Simulation summary

Compound, System, Functional, Remark, Initial-state Zn 1s binding-energy shift (relative to its element's mean in the defect-free film) [eV], Initial-state Zn 1s binding-energy shift (relative to the same atom without the defect) [eV]
amorphous InGaZnO₄ with a low mass density of 5.24 g cm⁻³, "Zn atom (neighbours O at 1.91, 1.96, 1.97 and 2.17 Å; nearest metal Zn at 3.02 Å; 2.62 Å from the defect) at interstitial H (charge +1; as a hydroxyl; nearest metals Zn at 2.4 Å, In at 2.6 Å, Zn at 2.6 Å, Zn at 2.8 Å and In at 2.9 Å)", DFT-r2SCAN, "not checked against measurements; a learned potential made the glass; without the cell's charged background, about 0.2 eV higher per unit of positive charge; with the core hole its sign may differ", 0.32, 0.67